Computed values

tetragonal HgO₄PdSr₂ [P4/mmm, tetragonal] by PBE (remark: doubtful: it includes the strain energy of another functional's geometry) → formation energy per atom -1.50 eV per atom
rhombohedral ClNi₃PY₂ [R3m, rhombohedral] by MACE-MPA-0 (machine-learned potential) (remark: doubtful: it relaxed to a cell whose proportions differ from the given one's by over 8%) → formation energy per atom -0.67 eV per atom
BiMn2SbO6 [R3], +2.25% biaxial strain in the (0001) plane by PET-OMat-S (machine-learned potential) → strain energy 9.119 meV per atom, average in-plane normal stress (+ tensile, − compressive) 4.715 GPa
tetragonal O₆Pb₂SnTi [I4mm, tetragonal], +1.6% (001) biaxial strain, out-of-plane dimension fixed by MACE-MPA-0 (machine-learned potential) → strain energy 6.485 meV per atom, average in-plane normal stress (+ tensile, − compressive) 4.593 GPa